Computed values

We ran PBE0@PBE on SnMoO5 [Pmn21] and found that its computed energy band gap is 3.17 eV. When CdHgBr2I2 [P-4m2] (+3% biaxial strain in the (001) plane, other dimensions held) is calculated with HSE06@PBE, the computed energy band gap is 2.11 eV.